Calculated properties

Q: What does harmonic transition-state theory on rev-vdW-DF2 give for Ru(C2H5)Cp(CO)2* → Ru(CH3CH)Cp(CO)2* + H* on Ru(10$\bar{1}$5) with 8.9 co-adsorbed CO per nm² (cell cross-section 1.69 nm^2) (remark: this method missed its lab check on clean surfaces' barriers; any barrier to entering the layer is left out; may be too fast, as any rise to the separated fragments isn't counted)?
A: The base-10 logarithm of the reaction probability per incident gas molecule at 300 °C, if not blocked by the layer is 0.0.

Task: estimate the DD-PBE0 on HSE06 geometries result for the ($\mathrm{N_{O}}$ + $\mathrm{H_{i}}$) complex in theta-Al$_2$O$_3$ (charge -1, spin 1/2, on the O site with 3 Al at a mean 1.83 Å, about Cs symmetry, nucleus: O with 3 Al at 1.79 to 1.86 Å, 2.39 Å from the atom with the most spin, mean of 2 alike) (remark: this charge is never the stable one).
Answer: ¹⁷O A$_{iso}$ -67.9 MHz, A$_{dip}$(¹⁷O) (A∥ = A$_{iso}$ + 2A_dip) -4.86 MHz, ¹⁷O C$_Q$ 2.92 MHz and integrated spin magnetization in the atom's Voronoi volume 0.038 electrons

Q: What does r²SCAN give for an O atom (bonded to 3 Ga; 3.09 Å from the defect) at interstitial H (charge -1; as a hydroxyl; nearest metals Ga at 2.4 Å, Ga at 2.5 Å, Ga at 2.6 Å, Ga at 2.6 Å and Ga at 2.9 Å) in Ga$_2$O$_3$ in the amorphous phase (remark: not checked against measurements; a learned potential made the glass; metals trap two of the electrons; includes a lasting rearrangement of the glass; without the cell's charged background, about 0.2 eV higher per unit of positive charge; with the core hole its sign may differ)?
A: The initial-state ΔBE(O 1s) vs. the O mean in the defect-free film is -0.60 eV and the O 1s binding energy shift without final-state effects, relative to the same atom in the absence of the defect is 0.14 eV.

Task: estimate the r2SCAN on HSE06 geometries result for the ($\mathrm{Ta_{Hf}}$ + $\mathrm{N_{i}}$) complex in monoclinic HfO$_2$ in P2$_1$/c (charge +1, spin 1/2, about C1 symmetry, nucleus: Ta with 7 O at 2.00 to 2.27 Å and 1 N at 2.10 Å, part of the defect, 2.1 Å from the atom with the most spin) (remark: this charge is never the stable one).
Answer: integrated spin magnetization in the atom's Voronoi volume -0.020 electrons

Task: estimate the RPBE on r2SCAN geometries result for the recoil ejection of Cl from the surface of Cl-modified NiAl(110) (8.7 Cl nm⁻² added to the bare surface) (kick along the outward normal to the Cl atom, which has 1 Cl-Ni and 2 Cl-Al bonds to the surface and is outermost, 0.92 nm² cell at 0 K) (remark: not checked against measurements).
Answer: neutral Cl removal energy at frozen geometry 3.03 eV

Q: What does HSE06 on r2SCAN geometries give for an In atom (bonded to 6 O; 3.53 Å from the defect) at an O vacancy holding two H (charge 0; as two H on metals; the missing O was bonded to 2 Ga and 1 Zn; nearest metals Ga at 1.6 Å, Ga at 2.1 Å, Zn at 2.1 Å, Ga at 3.2 Å and In at 3.5 Å) in amorphous InGaZnO_x (In/Ga/Zn molar ratio 10/1/1) (remark: such values missed their lab check, which had only other elements; a learned potential made the glass; includes a lasting rearrangement of the glass; the sign means little, as η is near 1)?
A: The ¹¹⁵In NMR quadrupolar coupling parameter C_Q is 235 MHz.

Task: estimate the HSE06-D3(BJ)//r2SCAN+rVV10 result for the reaction Mg(C5H5)2(g) → MgC5H5* + C5H5* (dissociative adsorption; MgC5H5 goes to the N atom and C5H5 to the Ga atom) at two top atoms that face each other across a trough (bare Ga and bare N) on unpassivated clean GaN(10$\bar{1}$0) surface (periodic surface cell, 1.32 nm²) (remark: not checked against measurements).
Answer: energy change on going from the separated reactants to the product -2.77 eV

Q: What does HSE06 on r2SCAN geometries give for an O atom (bonded to 1 In and 2 Ga; 3.56 Å from the defect) at interstitial H (charge -1; as a hydroxyl; nearest metals Ga at 2.6 Å, In at 2.7 Å, Ga at 2.8 Å, Ga at 2.9 Å and Ga at 3.2 Å) in amorphous In-Ga-O with In:Ga = 1:5 (remark: such values missed their lab check; a learned potential made the glass; metals trap two of the electrons, and in HSE06 such forms are almost never as stable as charge +1; includes a lasting rearrangement of the glass)?
A: The C_Q(¹⁷O) is -4.16 MHz.

Q: What does rev-vdW-DF2 give for the band of the skeletal bend at N bonded to two C and two Ir (mixed with the skeletal bend at Ir bonded to 9 Ir and N; antisymmetric Ir-N stretch of N bonded to two C and two Ir; the 2nd highest in wavenumber of 3 such; one mode per cell) at the reacting site after the step Ti(NMe2)4 → Ti(NMe2)3* + NMe2* on bare (111)-oriented Ir (supercell cross-section 1.0 nm²) (remark: such values missed their lab check in r2SCAN+rVV10; the product may have lower forms)?
A: The vibrational frequency in the harmonic approximation is 409 cm^-1.

Task: estimate the RPBE on rescaled rev-vdW-DF2 geometries result for niobium replacing one aluminum atom in the outermost layer of the (110) surface of CoAl terminated by aluminum and cobalt (remark: the same calculation in rev-vdW-DF2 missed its lab check on pure metals).
Answer: Nb_Al defect formation energy with chemical potentials from solid Nb and solid Al 0.59 eV and solute segregation energy (zero at the corresponding site 4.1 Å deep, negative where this site is more stable) -0.26 eV

Q: What does RPBE//r2SCAN+rVV10 give for the reaction Al(CH3)3(g) → Al(CH3)2* + CH3* (dissociative adsorption; Al(CH3)2 goes to the Si rest atom and CH3 to the Si adatom) at an adatom and the nearest rest atom (bare Si and bare Si) on adatom-reconstructed clean Si(111)-2×2 (periodic surface cell, 1.54 nm²) (remark: not checked against measurements)?
A: The binding energy before reaction (negative if bound) is -0.30 eV and the energy change on going from the separated reactants to the product is -1.46 eV.

Task: estimate the HSE06 on r2SCAN geometries result for diamond (Fd-3m) with 3.12% of the C atoms replaced by Ga (5.5×10²¹ cm⁻³) (periodic dopants in charge state q = 0, undoped lattice parameters from r2SCAN, w/o SOC) (remark: not checked against measurements; its carriers are neither clearly free nor bound; the valence band edge is ill-defined).
Answer: ΔE on doping of the lowest split VBM level -1.507 eV, share of the valence-band-edge spectral weight in the lowest split level 30 %, doping shift ΔE$_v$ of the second-lowest-energy component of the split VB edge 1.133 eV and spectral weight of the second-lowest sublevel of the split valence band edge 63 %

Task: estimate the rev-vdW-DF2 result for CH$_3$CHCH$_2$ on Al/Cu-terminated η2-CuAl(001) (axis setting b < c < a).
Answer: vibrational zero-point energy change accompanying adsorption 0.01 eV, q$_{ads}$ (Bader) -1.32 e, ΔΦ$_{ads}$ at an area of 1.23 nm² per adsorbate 0.21 eV and highest harmonic vibrational frequency of the adsorbate 2969 cm^-1

Task: estimate the rev-vdW-DF2 result for atomic I on Pt(111) (remark: this method missed its lab check on binding energies).
Answer: harmonic Gibbs free energy of adsorption at 10 Pa and 200 °C -1.97 eV, harmonic Gibbs free energy of adsorption at 10 Pa and 300 °C -1.76 eV and harmonic Gibbs free energy of adsorption at 10 Pa and 400 °C -1.55 eV

Task: estimate the DD-r2SCAN result for the ($\mathrm{Al_{Ge}}$ + $\mathrm{In_{Ge}}$) complex in Ge (total magnetic moment 0 μB for q = 0 and 1 μB for q = -1) (remark: the pair isn't bound at some charges; from an extrapolated curve; such barriers missed their lab check, and real ones can be far lower).
Answer: electron capture barrier E$_b$ (classical, CCD, initial charge state q = 0) 0.42 eV

Q: What does HSE06-D3(BJ)//r2SCAN+rVV10 give for the reaction OH* + N2H4 → NHNH2* + H2O (surface group's replacement) on Y$_2$O$_3$(111) (bixbyite, hydroxylated, 3.1 bridging OH per nm²) (slab area 1.94 nm² per cell)?
A: The calculated electronic gap of the thin slab model with its surface states prior to the reaction step is 4.64 eV, the vacuum-aligned highest occupied eigenvalue of the initial slab is -5.83 eV, the lowest unoccupied energy level of the starting slab with respect to vacuum is -1.19 eV, the calculated final-state band gap E$_g$ of the thin slab (with surface states, without any gas-phase product) is 4.59 eV, the slab HOMO energy vs. vacuum after reaction (any gas-phase product removed) is -5.68 eV and the lowest unoccupied orbital energy of the slab on the vacuum scale after the step, once any gaseous product has left is -1.09 eV.

Task: estimate the r2SCAN+rVV10 with HSE06 band edges result for the $\mathrm{Co_{i}}$ defect in ZnMgSe$_2$ in P$\bar{4}$m2 (atomically ordered alloy, each species in equilibrium with its pure elemental phase) (remark: a lower state may be missing; not checked against measurements).
Answer: formation energy ΔE$_f$ with the Fermi level at the center of the bandgap 1.70 eV and thermodynamically stable charge state at E$_F$ = E$_{VBM}$ + E$_g$/2 1 e

Q: What does r2SCAN ΔSCF on r2SCAN+rVV10 geometries give for a surface W atom (bonded to 10 W, and to Cl of the adsorbate; level with the adsorbate-free surface's top heavy atom; one of 6 alike) beside the adsorbed product of the step TiCl3* → TiCl2* + Cl* (earlier: TiCl4 dissociates at its bond to Cl) on adsorbate-free W (110) facet (surface coverage 0.88 nm⁻²) (remark: its lab check passed, but had no case like this; the product may have lower forms)?
A: The W 4f7/2 binding energy (referenced to the Fermi level, calibrated to one measured line) is 31.22 eV, the ΔBE(W 4f7/2) vs. the substrate peak is -0.17 eV, the initial-state W 4f7/2 chemical shift referenced to the substrate signal is 0.04 eV and the final-state contribution to the W 4f7/2 core-level shift relative to the substrate peak is -0.21 eV.

Q: What does r²SCAN give for the $\mathrm{Tc_{Si}}$ defect in β-Si$_3$N$_4$ (total magnetic moment 1 μB for q = +2 and 2 μB for q = +1) (remark: one charge would lose its carrier to a band; such values missed their lab check)?
A: The ħΩ (charge +2, +2/+1 configuration coordinate) is 40 meV, the Franck–Condon energy E$_{FC}$ in final charge state +1, from the ground-state geometry of initial charge state +2 is 0.63 eV, the HR factor, q = +1, starting at the q = +2 geometry is 12, the ħΩ (charge +1, +2/+1 configuration coordinate) is 42 meV and the PL FWHM (0 K, electron capture, initial charge +2) is 0.50 eV.

Task: estimate the HSE06 on r2SCAN geometries result for an O atom (bonded to 3 In and 1 Ga; to 2 In and 1 Ga without the defect; 2.89 Å from the defect) at an O vacancy (charge 0; the missing O was bonded to 4 In; nearest metals In at 1.7 Å, In at 1.9 Å, In at 2.3 Å, In at 2.4 Å and Ga at 3.5 Å) in amorphous In-Ga oxide (In:Ga = 2:1) (remark: such values missed their lab check; a learned potential made the glass; it may ionize in a larger cell).
Answer: C_Q(¹⁷O) 2.66 MHz

Task: estimate the r2SCAN-D4//ωB97X-D3(BJ) result for the reactant complex of the gas-phase reaction Hf(MeCp)2(CH3)2 + Si(OH)(CH3)(OSiH3)2 → Hf(OSi(CH3)(OSiH3)2)(MeCp)2(CH3) + CH4 (singlet; second reactant: a molecular model of a silanol beside a methyl; surface modeled: a low-k organosilicate) (remark: not checked against measurements).
Answer: H − H(separated reactants) at 298 K -25.8 kJ/mol

Task: estimate the r2SCAN+rVV10 result for the reaction B-O + H2S → B-SH + H-O of one molecule with one B-O bond in B- and P-doped silica glass with B:P:Si = 3:2:14 (simulated as Si$_{28}$B$_6$P$_4$O$_{75}$) (one B–O site (1.37 Å) chosen for a low transition state, B attacked and bonded to 3 O, O leaving and bonded to 1 B and 1 Si at 127° to the bond, in the reactant state with the molecule beside it) (remark: the glass is a bond-switching model).
Answer: leaving-group distance d(B–O_lg) at the attacked B 1.38 Å, separation between the B under attack and the incoming molecule's S 2.96 Å, distance of the transferred hydrogen atom from the molecule's sulfur atom 1.34 Å and d(O_leaving–H_transferred) 2.98 Å

Task: estimate the rev-vdW-DF2 result for a single S adatom on monolayer MoTe2 (remark: the same calculation in r2SCAN+rVV10 missed its lab check on barriers; assumes that the spin changes freely along the path).
Answer: lowest-barrier direction's hop activation energy 1.070 eV

Task: estimate the ωB97M-V/C-PCM//B3LYP-D4 result for the aqueous cleavage of the Si-N bond of Si(CH2SiH3)(OH)2-NHSiH3 (a cluster model of SiCN) by H2F3⁻ (3 further explicit waters, etchant at 1 mol/L, associative path) (remark: this method missed its lab check).
Answer: Gibbs free energy of association of the separated reactants into the reactant complex at 25 °C 42.2 kJ/mol, Gibbs energy of activation Δ‡G for TS1 measured from the isolated reactants (formation of the Si-F bond, 25 °C) 63.5 kJ/mol, relative Gibbs energy of the intermediate adduct (25 °C, separated reactants taken as zero) 7.2 kJ/mol and ΔG of the product complex vs. separated reactants (25 °C) -25.5 kJ/mol